Crystal	Symmetry	Theory	Result
FeF4	P2_12_12_1, #19	r²SCAN+U	elastic constant C11 35.4 GPa; elastic constant C12 27.7 GPa; elastic constant C13 15.9 GPa; elastic constant C22 54.7 GPa; elastic constant C23 23.7 GPa; elastic constant C33 56.6 GPa
Ca2AgAu	Pmc2_1, #26	r2SCAN	elastic constant C11 73.4 GPa; elastic constant C12 40.3 GPa; elastic constant C13 38.7 GPa; elastic constant C22 71.2 GPa; elastic constant C23 30.9 GPa; elastic constant C33 57.1 GPa
Sr2Ni5B4	C2/m	r2SCAN	elastic constant C44 58.7 GPa; elastic constant C55 49.0 GPa; elastic constant C66 93.1 GPa; elastic constant C15 27.1 GPa; elastic constant C25 -10.1 GPa; elastic constant C35 8.9 GPa
TiPd6Al	P4/mmm, #123	r2SCAN	elastic constant C11 245 GPa; elastic constant C12 163 GPa; elastic constant C13 161 GPa; elastic constant C33 242 GPa; elastic constant C44 108 GPa; elastic constant C66 106 GPa
CaZnGe2O6	C2/c	r2SCAN	elastic constant C46 5.7 GPa
SrIrO4	C2/c, #15	r2SCAN	elastic constant C44 41.1 GPa; elastic constant C55 34.3 GPa; elastic constant C66 25.4 GPa; elastic constant C15 -7.1 GPa; elastic constant C25 4.3 GPa; elastic constant C35 -31.6 GPa
ZnCN2	I-42d, #122	r2SCAN	elastic constant C11 80.8 GPa; elastic constant C12 51.4 GPa; elastic constant C13 97.7 GPa; elastic constant C33 253 GPa; elastic constant C44 23.8 GPa; elastic constant C66 26.9 GPa
Zr6PdSb2	P-62m	r2SCAN	elastic constant C11 209 GPa; elastic constant C12 86.8 GPa; elastic constant C13 83.6 GPa; elastic constant C33 173 GPa; elastic constant C44 75.6 GPa
Zr(NH3)F4	P-1, #2	r²SCAN+rVV10	elastic constant C11 68.5 GPa; elastic constant C12 27.9 GPa; elastic constant C13 23.9 GPa; elastic constant C22 97.4 GPa; elastic constant C23 22.6 GPa; elastic constant C33 65.8 GPa
Rb2Nb2P2S11	P2_1/m, #11	r²SCAN+rVV10	elastic constant C44 2.3 GPa; elastic constant C55 5.7 GPa; elastic constant C66 4.5 GPa; elastic constant C15 -2.0 GPa; elastic constant C25 1.0 GPa; elastic constant C35 2.0 GPa
CuSnF6	P-1	r2SCAN	elastic constant C45 -5.3 GPa; elastic constant C46 1.4 GPa; elastic constant C56 15.1 GPa
Y4SiPSe2	P2/m	r2SCAN	elastic constant C44 65.5 GPa; elastic constant C55 65.1 GPa; elastic constant C66 54.6 GPa; elastic constant C15 -17.5 GPa; elastic constant C25 17.5 GPa; elastic constant C35 0.2 GPa